Calculated properties

At the r²SCAN+D3(BJ)-ATM level, the (010) surface plane of Ag2GeS3 (Cc, #9) (18.1 Å thin film) shows an electron affinity of 4.70 eV. According to HISS+SOC, the (010) surface plane of In2PSb (Ima2, #46) (11.0 Å thin film) has an electron affinity of 3.93 eV.